DFT results

RbBiSiS4 [P21/c]
functional: r²SCAN+rVV10 shifted to the HSE06 gap
long-wavelength limit of the optical refractive index n_∞: 2.46
high-frequency relative permittivity: 6.06
589 nm refractive index: 2.65
long-wavelength refractive-index anisotropy: 0.152
birefringence value (Δn) at λ = 589 nm: 0.214
ν_d: 9.6

Rh10BP4 [R-3m]
functional: r2SCAN
plasma energy: 5.50 eV
√⟨v_F²⟩: 6.43 ×10⁵ m/s
ρ·λ: 11.0 ×10⁻¹⁶ Ω m²
lowest Drude plasma frequency: 4.49 eV
maximum plasma energy ħω_p: 5.94 eV
product of resistivity and electron mean free path along the most favourable axis: 9.35 ×10⁻¹⁶ Ω m²

Ta4Nb3Cr [P4/mmm]
functional: r2SCAN
Ta 5d electron count per atom (filled states): 3.9
mean energy of the filled tantalum 5d states measured from the Fermi level: -1.80 eV
Nb 4d electron count per atom (filled states): 4.3
mean energy of the filled niobium 4d states measured from the Fermi level: -1.76 eV
Cr 3d electron count per atom (filled states): 5.2
mean energy of the filled chromium 3d states measured from the Fermi level: -1.55 eV

K3Co2Cl8 [P-1]
functional: r²SCAN+U+rVV10
largest sphere-integrated spin magnetic moment: 2.71 Bohr magnetons

V6MnRu5 [Immm]
functional: r2SCAN
plasma energy: 4.34 eV
√⟨v_F²⟩: 3.21 ×10⁵ m/s
ρ·λ: 9.41 ×10⁻¹⁶ Ω m²
lowest Drude plasma frequency: 4.16 eV
maximum plasma energy ħω_p: 4.56 eV
product of resistivity and electron mean free path along the most favourable axis: 8.39 ×10⁻¹⁶ Ω m²

Ni5Cu [P4/mmm]
functional: r2SCAN
small-sphere absorption in water over the 400–700 nm range: 15 μm²/μm³
small-sphere absorption in water over the 700–1350 nm range: 3.5 μm²/μm³

TlCaCo2Br8 [P-1]
functional: r²SCAN+U+rVV10
enthalpy of formation: -1.0 eV atom⁻¹

TlPuBr5 [C2/c]
functional: r²SCAN+U
computed lowest direct bandgap: 1.02 eV
computed electronic band gap E_g with SOC included: 1.02 eV